Computed values

Q: What does ωB97M-V with measured sublimation enthalpies give for the reaction AlH3(N(CH3)3)(g) + 1/2 [RhCl3]2(g) → Rh(s) + AlCl3(g) + N(CH3)3(g) + 3/2 H2(g) (remark: this method missed its lab check)?
A: The heat of reaction at 298 K (ΔH) is -5.58 eV.

Q: What does HSE06 ΔSCF on r²SCAN+rVV10 geometries give for an N atom (bonded to 2 H and C) of gaseous butylamine (BuNH2) (isolated molecule)?
A: The N 1s ionization potential (IP, relative to vacuum, aligned to one experimental line) is 404.79 eV and the N 1s XPS peak shift in binding energy, referenced to N with 3 bonded H neighbours in NH$_3$ vapour is -0.73 eV.

Q: What does CCSD(T)//ωB97X-D3(BJ) give for the gas-phase ion-pair formation e⁻ + AlMe3(PH3) → AlMe2(PH3)⁺ + CH3⁻ + e⁻ (remark: not checked against measurements)?
A: The thermodynamic threshold (T = 0 K) is 8.73 eV.

Task: estimate the r²SCAN+rVV10 result for an unsupported (110) nanosheet of 3 cation layers taken from the Pbcn polymorph of GeO$_2$ (isostructural with α-PbO$_2$) (indexed on a 4.3 × 5.3 × 4.8 Å cell, bare) (remark: not checked against measurements).
Answer: effective coordination number in cation layer 1 from the surface, averaged over both faces 5.4 and effective coordination number in cation layer 2 from the surface, averaged over both faces 6.0

Q: What does LAK on r²SCAN geometries give for an In atom (neighbours O at 2.11, 2.13, 2.14, 2.17, 2.24 and 2.26 Å; nearest metal In at 2.98 Å; 3.39 Å from the defect) at interstitial H (charge 0; as H on metal; nearest metals Zn at 1.7 Å, Zn at 2.3 Å, Zn at 2.9 Å, Ga at 3.1 Å and In at 3.4 Å) in a-InGaZnO$_4$ at a low density of 5.24 g/cm³ (remark: a learned potential made the glass; the isotropic part lacks core polarization; this form is never the stable one in HSE06)?
A: The ¹¹⁵In hyperfine tensor average (A$_{xx}$ + A$_{yy}$ + A$_{zz}$)/3 is -24.9 MHz, the smallest-magnitude eigenvalue of the In-115 hyperfine matrix is -24.3 MHz, the ¹¹⁵In hyperfine coupling tensor principal component (intermediate in magnitude) is -24.9 MHz and the principal hyperfine parameter A$_{ii}$ of ¹¹⁵In (largest in magnitude) is -25.5 MHz.

Task: estimate the r²SCAN+rVV10 result for a free-standing (-201) film of 4 cation layers cut from θ (C2/m) Al2O3 (indexed on a 11.8 × 2.9 × 5.6 Å cell, bare) (remark: not checked against measurements; the film left that phase as it relaxed, and what it became depends on the search).
Answer: effective coordination number in cation layer 1 from the surface, averaged over both faces 4.5 and effective coordination number in cation layer 2 from the surface, averaged over both faces 4.6

Q: What does r²SCAN+rVV10 give for the reaction [CHO2]* + MoCl5 → Cl* + [CHO2]MoCl4 at a full inhibitor layer of HCOOH (bound by HCOOH + OH* → CHO2* + H2O; 4.1 per nm²), less one molecule per cell, on a-SiO$_2$ with a surface OH coverage of 4.1 per nm² (1.45 nm² cell) (remark: not checked against measurements; one patch of a glass that a learned potential made; the separated products may be too high; the slab has a lower form)?
A: The energy of the separated products relative to the separated reactants is 0.21 eV.

Task: estimate the r²SCAN+rVV10//rev-vdW-DF2 result for adsorbed CH$_3$N on Ru(10$\bar{1}$5) (remark: the same calculation in rev-vdW-DF2 missed its lab check).
Answer: energy of formation from CH$_4$(g), NH$_3$(g) and H$_2$(g) 0.08 eV

Task: estimate the CCSD(T)//PBE0-D3(BJ) result for the gas-phase reaction [Ba(NMe2)2]2 → 2 Ba(NMe2)2 (remark: not checked against measurements).
Answer: dissociation enthalpy at 298 K 227.5 kJ/mol

Task: estimate the detailed balance with unit sticking on r²SCAN+rVV10//rev-vdW-DF2 result for CH3 adsorbed on Mo(111) (remark: the same calculation in rev-vdW-DF2 missed its lab check on binding energies).
Answer: log10(k$_{des}$/s⁻¹) at 200 °C -8.7, log10(k$_{des}$/s⁻¹) at 300 °C -4.4 and log10(k$_{des}$/s⁻¹) at 400 °C -1.3

Q: What does HSE06-D3(BJ)//r²SCAN+rVV10 give for PCl3 adsorbed on amorphous Si3N4 with 4.3 NH2 and 4.3 NH per nm² (1.16 nm² cell) (remark: not checked against measurements; one patch of a glass that a learned potential made; the adsorbed molecule has a nearly broken bond; the slab has a lower form)?
A: The E$_{ads}$ of the molecule (negative = bound) is -1.06 eV.

Task: estimate the rev-vdW-DF2 with spin-orbit coupling result for antiparallel bilayer HfSe$_2$ with AbC AcB stacking (sites lettered from the bottom, anions in capitals) (remark: not checked against measurements).
Answer: V$_{top}$ − V$_{bottom}$ (mean electrostatic potential at each layer's atoms) 67.9 mV

Task: estimate the PBEsol + Landauer transport result for the asymmetric 52.2° Σ75 CSL boundary (3 $\bar{4}$ 0)/(2 $\bar{1}$1 10) decorated with chlorine in NiAl (structure type CsCl) (lowest arrangement found, 3.25 solute atoms per nm²) (remark: the same calculation in r2SCAN missed its lab check on pure metals' clean boundaries; the solute changed the boundary's structure; a lower structure may exist; may not be converged).
Answer: solute contribution to the specific grain boundary resistance 0.357 fΩ m², specific resistance 1.05 fΩ m², ⟨R⟩ for electrons impinging from the (3 $\bar{4}$ 0) grain 51.8 %, ⟨R⟩ for electrons impinging from the (2 $\bar{1}$1 10) grain 52.1 % and G/A (Landauer) 0.4967 ×10¹⁵ S/m²

Q: What does ωB97M-V//ωB97X-D3(BJ) give for gaseous PdCpF (name: (cyclopentadienyl)fluoropalladium) (remark: a ground state's spin is unsure)?
A: The spin multiplicity of the lowest electronic state is 3.

Task: estimate the ωB97X-D3(BJ) result for gaseous MoSF⁻ (quintet, anion of: fluorosulfidomolybdenum) (remark: a ground state's spin is unsure).
Answer: zero-point vibrational energy 0.070 eV

Q: What does rev-vdW-DF2 give for VCp2 adsorbed on bare Cu(111) (coverage 1.14 per nm², intact) (remark: the same calculation in r2SCAN+rVV10 missed its lab check)?
A: The adsorption energy E$_{ads}$ (negative = exothermic) is -0.61 eV.

Q: What does HSE06 (partly with r²SCAN force constants) + T-matrix and Boltzmann transport give for Be on In's site in bixbyite In2O3 (space group Ia-3) (C2-symmetric In site, charge -1, Be relaxed off the site, no free-carrier scattering) (remark: the same calculation in r2SCAN missed its lab check on dopants that give free carriers; the defect's scattering is probably a little low)?
A: The κ$_{ph}$ (T = 300 K, n$_{def}$ = 1 × 10¹⁷ cm⁻³) is 12.8 W m⁻¹ K⁻¹, the phonon heat conductivity for 1 × 10¹⁸ defects per cubic centimetre at 300 K is 12.7 W m⁻¹ K⁻¹, the phonon contribution to the thermal conductivity at 300 K with 1 × 10¹⁹ defects per cm³ is 12.5 W m⁻¹ K⁻¹, the κ$_L$ at 300 K with 1 × 10²⁰ defects/cm³ is 10.9 W m⁻¹ K⁻¹ and the lattice thermal conductivity at 300 K for a defect concentration of 1 × 10²¹ cm⁻³ is 6.64 W m⁻¹ K⁻¹.

Task: estimate the r²SCAN-D4//ωB97X-D3(BJ) result for CCl⁻ formation by electron attachment to gas-phase CHCl with loss of a neutral hydrogen atom (remark: not checked against measurements; a ground state's spin is unsure).
Answer: thermodynamic threshold (T = 0 K) 1.99 eV

Q: What does r²SCAN+rVV10 give for a free-standing (111) film of 5 cation layers cut from polar orthorhombic (Pca21) ZrO2 (polar axis c, with 2 H2O taken up on each face and 1 × (H⁺ taken off on the positive face and H⁺ added on the negative face) per 46 Å² cell) (remark: not checked against measurements)?
A: The average bond length d$_{avg}$ of O coordinated to 3 metal atoms at the surface with positive polarization charge is 2.17 Å, the average Bader charge on O atoms bonded to 3 cations at the positively polarized surface is -1.32 e, the average bond length d$_{avg}$ of O coordinated to 4 metal atoms at the surface with positive polarization charge is 2.19 Å, the average Bader charge on O atoms bonded to 4 cations at the positively polarized surface is -1.34 e, the mean distance from OH to its 2 neighboring cations at the surface with positive polarization charge is 2.25 Å and the mean Bader charge of μ_2-OH on the face at the positive end of the polarization is -0.71 e.

Task: estimate the r²SCAN+rVV10 result for the band of the bend of OH bonded to two Hf (the 2nd highest in wavenumber of 5 such; one mode per cell) at the reacting site before the step O-H* + O-HfCl3* → (O)2HfCl2* + HCl (earlier: HfCl4 binds at O-H and loses Cl as HCl) on hydroxylated monoclinic HfO$_2$($\bar{1}$11) with terminal and bridging OH densities of 2.3 and 2.3 nm⁻² respectively (1.3 nm² cell) (remark: such values missed their lab check in r2SCAN+rVV10).
Answer: vibrational frequency in the harmonic approximation 933 1/cm and ν̃_harm with H replaced by ²H 672 1/cm

Task: estimate the r²SCAN+rVV10 result for adjacent S vacancies on opposite sides of the layer in free-standing monolayer 1T-ZrS$_2$ (remark: a shallow level, mostly set by the cell's size; depends on the cell's size; such values missed their lab check).
Answer: (+2/+1) thermodynamic transition level above the valence band edge 1.01 eV, (+2/+1) thermodynamic transition level below the conduction band edge 0.53 eV and vacuum-referenced (+2/+1) charge transition level -5.79 eV

Q: What does DFT-r2SCAN give for interstitial iridium (Ir$_{i}$) in diamond cubic Si (net spin 1 μB at charge 0 and 0 μB at charge -1) (remark: such energies were too low in their lab check)?
A: The vertical PL energy, conduction band electron captured by the defect at q = 0 is 0.21 eV, the vertical photoionization energy for electron emission from charge state -1 is 0.50 eV, the vertical luminescence energy for valence-band hole capture, initial defect charge -1 is 0.27 eV and the vertical excitation energy from the VBM to the defect level, initial charge state 0 is 0.56 eV.

Task: estimate the r²SCAN+rVV10 result for the reaction N2(g) → N2* (addition to dangling bonds; one N atom bonds to each site) at an atom of a step's edge and the lower terrace's nearest (bare C and bare Si) on otherwise H-covered 4H-SiC(0001) with bilayer steps (2.62 nm² cell) (remark: not checked against measurements).
Answer: energy of the product relative to the separated reactants -0.44 eV

Task: estimate the rev-vdW-DF2//r²SCAN+rVV10 result for MeNH2 adsorbed on hydroxylated anatase TiO2(001), with 4.7 terminal OH per nm² (coverage 0.78 per nm², intact) (remark: not checked against measurements; the real surface's reconstruction is left out; at best metastable, as a reacted form is lower in r2SCAN+rVV10).
Answer: adsorption energy E$_{ads}$ (negative = exothermic) -0.95 eV

Task: estimate the r²SCAN-D4//ωB97X-D3(BJ) result for the TiI4···(CH3)2NNH2 reactant complex on the gas-phase protonolysis pathway to Ti(CH3N(CH3)NH)I3 + HI (singlet) (remark: not checked against measurements).
Answer: H(298 K) − ΣH(free reactants, 298 K) -47.4 kJ/mol

Task: estimate the r²SCAN+rVV10 result for one He atom in glassy Ta$_2$O$_5$ (at one cell's bottleneck, in a ring of 6 Ta and 6 O atoms, centred 1.83 Å from the nearest atom of the undisturbed glass, closest contact He to O 2.04 Å, at the transition state) (remark: a learned potential made the glass).
Answer: atoms-in-molecules (AIM) charge on helium -0.03 e, maximum displacement d$_{max}$ of any glass atom 0.27 Å and distortion energy of the glass matrix 0.23 eV

Q: What does LAK + Boltzmann transport with a constant relaxation time give for SrZnSb$_2$ (strontium zinc antimonide) (space group Pnma, #62) (r2SCAN structure, axes b < c < a) (remark: the same calculation in r2SCAN missed its lab check on Hall coefficients for a constant mean free path; without dispersion, so weakly bound layers or chains may lie too far apart; its Fermi surface is small, so slight doping could change this greatly)?
A: The ordinary Hall coefficient R$_0$ at 295 K in a weak field parallel to a (negative for electron-like carriers) is 1020 ×10⁻¹⁰ m³/C, the weak-field ordinary Hall coefficient at 295 K with the magnetic field along the b axis is -70.1 ×10⁻¹⁰ m³/C, the low-field ordinary R$_H$ (295 K, H ∥ c) is 7.63 ×10⁻¹⁰ m³/C and the direction-averaged ordinary low-field Hall coefficient R$_H$ at 295 K (negative for electrons) is 318 ×10⁻¹⁰ m³/C.

Q: What does ωB97X-D3(BJ) give for gaseous MnO2Cl (name: chlorodioxomanganese) (remark: a ground state's spin is unsure)?
A: The zero-point vibrational energy is 0.208 eV.